Computed values

We ran r2SCAN+D3(BJ)-ATM+SOC on Mg2La4TlGaN2 (space group I4/mmm) (remark: doubtful: the cell and its end members may not have kept one structure) and found that its energy of mixing ΔE_mix (reference states: MgLa2TlN and MgLa2GaN, both in space group P4/mmm) is 3.298 meV per atom.